According to r²SCAN+rVV10, HfWSe4 [P2/m] (+1.5% biaxial strain in the (001) plane) has a largest Hf–ligand distance in the first coordination shell of 2.656 Å and an ε⊥ (normal to the (001) plane) of -0.860 %.
According to SevenNet-l3i5 (machine-learned potential), Sc5Hf3O8 [R-3m] has an enthalpy of formation of -2.6 eV per atom.
At the PBEsol level, monoclinic Hg3SeTe2 [No. 8] (ordered variant in Imm2) shows an average volume per atom of 33 Å^3/atom.
At the r2SCAN level, trigonal Li2ThBi2 [No. 164] (under an applied pressure of 3 GPa) shows a reciprocal of the direction-averaged inverse hole effective mass of 0.285 m₀.
According to PBEsol, rhombohedral Hf3Sn2O10 [No. 166] has an electron effective mass of 0.47 m₀.
According to PBEsol, monoclinic Pt3Cu7 [No. 8] has a density of states within about 0.2 eV of the Fermi energy of 0.451 states/eV per atom.
According to HLE16, orthorhombic aluminum arsenate (AlAsO4) [No. 20] has a reciprocal of the direction-averaged inverse hole effective mass of 3.259 m₀.
At the HSE12s level, orthorhombic uranium dibismuthide (UBi2) [No. 62] shows a net magnetization of 0.7 μB/atom.
At the PBEsol level, trigonal W3Cr3C2N4 [No. 156] (in the Nb3Cr3C2N4 lattice) shows a net magnetization of 0.5 μB/atom.
At the r²SCAN+rVV10 level, YCr2AlO6 [R3] (R3 order with 12% unlike pairs) (remark: not the ground state) shows a largest on-site spin moment of 2.599 μ_B and an E − E(R3 order, 100% unlike pairs) of -3.343 meV/atom.
According to HSE06, thoreaulite (Ta2SnO6) (-3% isotropic strain within the (010) plane) has a cell parameter a of 16.76 Å, a unit-cell parameter b of 4.988 Å, a c-axis length of 5.399 Å, a crystal density of 8.489 g cm⁻³, a mean nearest-neighbour distance of 1.925 Å and a minimum first-shell coordination distance d_min of O of 1.862 Å.
According to HSE06, Cs2ZnCdAs2 [P-4m2] has an average volume per atom of 31 Å^3/atom.